Within DD-r2SCANH, Cs2Au2ZrS3Se [P1] is found to have a computed band gap of 2.71 eV.
Within HSE06, rhombohedral MgAgBr₃ [R3̄] is found to have a computed band gap of 3.93 eV.
Within HSE06+D3(BJ), monoclinic ordered Hf₀.₅Ti₀.₅Se₂ [P2/m] (at 4 GPa) is found to have a computed band gap of 0.00 eV.
Within r2SCAN+rVV10, orthorhombic NbRu [Pmmn] is found to have a computed band gap of 0.00 eV.